DFT results

* V5Ge (Cmmm): r²SCAN enthalpy of formation -0.2 eV atom⁻¹
* HfZr2Rh3 (Cmcm): r2SCAN+rVV10 enthalpy of formation -0.9 eV atom⁻¹
* InYN2 (Pna21): HSE06 enthalpy of formation -0.8 eV atom⁻¹
* AlY4Se2 (Cmcm): r²SCAN enthalpy of formation -1.3 eV atom⁻¹
* ZrSrGe2O7 (P21/c): r2SCAN+rVV10 enthalpy of formation -2.7 eV atom⁻¹
* Bi2Pb4Te7 (R-3m): r2SCAN+rVV10 enthalpy of formation -0.4 eV atom⁻¹
* Al4CoFe3 (P4/mmm), without spin polarization: r²SCAN enthalpy of formation -0.2 eV atom⁻¹
* VAlO3 (R-3): r2SCAN+U+rVV10 enthalpy of formation -2.9 eV atom⁻¹
* ScInS3 (C2/m): r²SCAN enthalpy of formation -1.4 eV atom⁻¹
* Bi4NiLa2 (P-4m2): r²SCAN enthalpy of formation -0.7 eV atom⁻¹
* Hg27AsS26 (F-43m): HSEsol enthalpy of formation -0.2 eV atom⁻¹
* Ge2ON2 (Cmc21): r²SCAN enthalpy of formation -0.6 eV atom⁻¹
* Bi24TiSb7Te48 (Cm): r2SCAN+rVV10 enthalpy of formation -0.2 eV atom⁻¹
* Zn2PtPd6 (P42/mnm): r²SCAN enthalpy of formation -0.3 eV atom⁻¹
* PdLaKO3 (Immm): r²SCAN enthalpy of formation -2.1 eV atom⁻¹
* BiPb7Rb24F48 (P1): r²SCAN enthalpy of formation -2.7 eV atom⁻¹